ZnGaInO4 (space group P2/m), Zn_Ga–Hf_In pair, Ga and Zn ordered in rows, charge +1, spin 1/2, on the In site with 6 O at a mean 2.19 Å, about Cs symmetry, nucleus: O with 1 Ga at 1.95 Å and 3 In at 2.18 to 2.25 Å, 2.69 Å from the atom with the most spin; r2SCAN on HSE06 geometries (remark: in a test radical the isotropic part was over 25% off the all-electron value); a_iso(¹⁷O): -2.62 MHz; anisotropic part b of the ¹⁷O hyperfine interaction (A∥ = a_iso + 2b): -6.15 MHz
alpha-quartz SiO2 (space group P3221), F on O's site next to Hf on Si's site, charge 0, spin 1/2, about C1 symmetry, nucleus: O with 2 Si at 1.62 Å, 1.62 Å from the atom with the most spin, the lower in isotropic coupling's size of 2 such; r2SCAN on HSE06 geometries (remark: this charge is never the stable one); oxygen-17 quadrupole coupling constant (QCC): -5.31 MHz; integrated spin magnetization in the atom's Voronoi volume: 0.028 electrons
bare (10-10) surface of AlN, ordered monolayer of the phosphonic acid C2H7O3P (R-PO(OH)2 → RPO3H* + H*, R = ethyl, H* on a surface anion); r2SCAN+rVV10 on rev-vdW-DF2 geometries (remark: this kind of calculation missed its lab check; at one density or more, protons moved, so the layer isn't quite the equation's product; at one density or more, the molecules pull a cation off the surface, and may etch it); most favourable monolayer density in terms of energy per molecule (of 2.59, 3.24 and 4.32): 3.24 molecules/nm²
amorphous InGaZnO_x (In/Ga/Zn molar ratio 3/1/1), random atom, non-defective; HSE06 ΔSCF on r2SCAN geometries (remark: not checked against measurements; a learned potential made the glass); Zn 2p core-level shift (CLS) from the mean Zn 2p BE of the defect-free film, minimum across 16 sites: -0.33 eV; Zn 2p core-level binding energy shift relative to the Zn average in the defect-free film (maximum over 16 sites): 0.88 eV; Zn 2p binding energy shift scatter (1σ, 16 sites): 0.33 eV; average Zn 2p chemical shift for zinc bonded to 4 O (9 sites, relative to the mean zinc binding energy in the defect-free film): 0.02 eV; average Zn 2p chemical shift for zinc bonded to 5 O (5 sites, relative to the mean zinc binding energy in the defect-free film): -0.02 eV
FeSi-type RuSi (space group P213), interstitial Li, with the pure elements as reservoirs; HSE (remark: an unsure finite-size correction; a lower state may be missing; not checked against measurements); midgap formation energy: 2.68 eV; most stable charge state with the Fermi level at midgap: 1 e; defect formation energy ΔH_D,q (q = +1, E_F = E_V): 2.31 eV; defect formation energy ΔH_D,q (q = 0, E_F = E_V): 2.79 eV
Si–O bond cleavage in Si(OH)F2-OSi(OH)3 (a cluster model of SiO2) by H2F3⁻ in aqueous solution, 3 additional explicit H₂O, etchant at 1 mol L⁻¹, associative reaction path; LC-ωPBE-D3(BJ)/SMD//B3LYP-D4 (remark: this method missed its lab check); ΔG(separated reactants → reactant complex) at 25 °C: -1.2 kJ mol⁻¹; G_rel of the 1st TS (forming Si–F bond, 25 °C, zero at separated reactants): 21.8 kJ mol⁻¹; Gibbs free energy at 25 °C of adduct intermediate Int1 referenced to the infinitely separated reactants: -2.2 kJ mol⁻¹; relative free energy of the second transition structure (H transfer) at 25 °C, with the sum of the isolated reactants set to zero: 5.8 kJ mol⁻¹; ΔG(IM2) relative to isolated reactants (adduct, T = 25 °C): -7.9 kJ mol⁻¹; third transition-state free energy at 25 °C for silicon–fluorine bond formation with hydrogen transfer, referenced to infinitely separated reactants: 22.6 kJ mol⁻¹
gaseous LuOF, name: fluorooxolutetium; binary-encounter-Bethe (BEB) theory on G0W0 levels//ωB97X-D3(BJ) (remark: not checked against measurements); total ionisation cross section σ_ion for 10 eV electrons: 0.172 Å²; total ionisation cross section σ_ion for 12 eV electrons: 0.713 Å²; total ionisation cross section σ_ion for 15 eV electrons: 1.61 Å²; total ionisation cross section σ_ion for 20 eV electrons: 3.13 Å²; total ionisation cross section σ_ion for 30 eV electrons: 5.16 Å²; total ionisation cross section σ_ion for 50 eV electrons: 7.18 Å²
ZrHfO4 (space group Pc), Y_Hf–Sr_Hf pair, polar orthorhombic phase, Hf and Zr in alternate (001) planes, charge 0, spin 1/2, about C1 symmetry, nucleus: Zr with 7 O at 2.08 to 2.30 Å, 2.11 Å from the atom with the most spin; PBEsol on HSE06 geometries (remark: a lower, rearranged state exists; the isotropic part lacks core polarization); b(⁹¹Zr) (axial hf coupling, A∥ = a + 2b): 0.21 MHz
the gas-phase reaction MoCp2 + B(OH)(OSiH3)2 → MoH(OB(OSiH3)2)Cp2, second reactant: a molecular model of boron's hydroxyl; surface modeled: silica; r2SCAN-D4//ωB97X-D3(BJ) (remark: not checked against measurements); H(TS) − H(separated reactants) at 298 K on the singlet (S = 0) surface: 20.4 kJ mol⁻¹
layered hexagonal (held flat) AlN with Zn on 25% of the cation sites and Sn on 25% of the cation sites, stress-free, one quasi-random Al24Zn12Sn12N48 cell; HSE06 on r2SCAN+rVV10 geometries (remark: this method missed its lab check); calculated VBM–CBM gap (counting any defect levels): 1.43 eV
aqueous-phase Si–C scission by HF in the Si(OH)3-CH2SiH3 cluster model of SiC or SiCO, 3 further explicit waters, etchant at 1 mol/L, a second alternative to the lowest path found, direct path with no adduct; DLPNO-CCSD(T)/CBS//B3LYP-D4 plus ωB97M-V/SMD solvation (remark: this method missed its lab check); Gibbs free energy barrier at 25 °C (largest rise from the reactants or any preceding minimum): 179.1 kJ mol⁻¹
Ta2C (space group P-3m1), migration of the Li interstitial; r²SCAN; net Bader charge of the Li atom in the transition state: 0.74 e; transition-state lithium magnetic moment: 0 Bohr magnetons; V_rel (saddle point): 10.4 Å³; minimum Li-C distance at the transition state: 1.86 Å; minimum Li-Ta distance at the transition state: 2.01 Å